Simulation summary

Calculations on η-AuSn₄ (space group Ccce) (+3% uniaxial deformation along [010]) with PBEsol yield a density of states N(E) averaged over approximately EF ± 0.2 eV of 0.438 states/eV per atom and an axial stress under uniaxial loading (tensile positive) of 1.401 GPa.
With r2SCAN, we obtain for HgBi₂ (space group P3̄m1) (remark: doubtful: it relaxed to a cell whose proportions differ from the given one's by over 8%) a density of states N(E) averaged over approximately EF ± 0.2 eV of 0.247 states/eV per atom and an average vF of 6.669 10⁵ m/s.
With HISS, we obtain for Y₃FeAl₅ (space group P6̄2m) (remark: not the ground state) a density of states N(E) averaged over approximately EF ± 0.2 eV of 0.274 states/eV per atom, a degree of spin polarisation around EF of -4.47 % and a maximum local spin moment of 3.086 μ_B.
With PBEsol, we obtain for BeHgSi₂N₄ (space group C222) a density of states N(E) averaged over approximately EF ± 0.2 eV of 0.217 states/eV per atom.
Calculations on LaCo₂B₂ (space group I4/mmm) ([001] axis strained by +3%, remaining dimensions unchanged) with r2SCAN yield a density of states N(E) averaged over approximately EF ± 0.2 eV of 0.441 states/eV per atom and an axial stress under uniaxial loading (tensile positive) of 5.500 GPa.
With HSE06, we obtain for TaMoRh₈ (space group Cmmm) (biaxially strained by -2% in the (001) plane) a density of states N(E) averaged over approximately EF ± 0.2 eV of 0.682 states/eV per atom, a strain energy of 15.10 meV per atom and a half-trace of the in-plane stress tensor (compression negative) of -8.967 GPa.
With WC, we obtain for NbAg₇ (space group Fm3̄m) (remark: doubtful: a missing or small moment may come from starting with too little spin, or none) a density of states N(E) averaged over approximately EF ± 0.2 eV of 1.204 states/eV per atom.
Calculations on Co₈RuIr (space group P3m1) with PBEsol yield a density of states N(E) averaged over approximately EF ± 0.2 eV of 1.049 states/eV per atom, a degree of spin polarisation around EF of -20.43 % and a maximum local spin moment of 1.623 μ_B.
With r2SCAN+rVV10, we obtain for CuGe₄Se₃Te₂ (space group I4mm) (pressurized to 2 GPa) a density of states N(E) averaged over approximately EF ± 0.2 eV of 0.360 states/eV per atom.
With vdW-DF-cx, we obtain for Ba₃SiAlSn₂ (space group Imm2) (same cell size and shape as Ba₃GaAlSn₂) a density of states N(E) averaged over approximately EF ± 0.2 eV of 0.541 states/eV per atom.
Calculations on BaAu2P2 (space group I4/mmm) (on the lattice of BaCu2P2) with PBEsol yield a density of states N(E) averaged over approximately EF ± 0.2 eV of 0.417 states/eV per atom.
With SOGGA, we obtain for Pt4GeS5 (space group R-3m) a density of states N(E) averaged over approximately EF ± 0.2 eV of 0.460 states/eV per atom.